First-principles data

GGA-PBEsol gives the (0 1 0) surface of TaWSi (tantalum tungsten silicide) (Ima2) (film thickness 6.0 Å) a work function of 4.2 eV. MACE-MPA-0 (machine-learned potential) predicts that the neutral Ba vacancy (site 1 of 2) in Ba$_3$YSb$_2$O$_9$ (P-3m1) (pure-element reservoirs, 30-atom supercell) has a ΔE$_f$ of 5.2 eV. GGA-PBEsol predicts that a Zn-for-Ag substitution in intermetallic SrAg$_2$GaSn (I4mm) (substituted fraction x = 1/10) has a density of states within about 0.4 eV of the Fermi energy of 0.410 states/eV per atom. GGA-PBEsol gives Lu substituting for Y (next to 2 Sb, 1 Sn and 3 Te) in Y8SnSb3Te4 (R-3m) (6.25% Lu) a density of states within about 0.4 eV of the Fermi energy of 0.336 states/eV per atom.